Calculated properties

Formula	Case	Theory	Remark	Result
4H-SiC (P63mc) with O on 1.56% of the Si sites (7.6×10²⁰ cm⁻³)	periodic array of neutral dopants, site beside 4 C (hexagonal), at the undoped r2SCAN lattice, site symmetry m, no spin-orbit coupling	HSE06 on r2SCAN geometries	not checked against measurements; another form is close in energy, and other methods may prefer it	electron–dopant scattering potential (rms matrix element × cell volume) for states 1.18 Å⁻¹ apart and 0.00 eV from the band edge 36 eV Å³
germanium-doped Ga2O3 in the α (R-3c) phase (Ge on 3.12% of Ga sites, 1.3×10²¹ Ge atoms per cm³)	periodic charge-neutral doping, pristine r2SCAN lattice constants, SOC not included	TASK on r2SCAN geometries	not checked against measurements	electron–dopant scattering potential (rms matrix element × cell volume) for states 0.70 Å⁻¹ apart and 1.31 eV from the band edge 79 eV Å³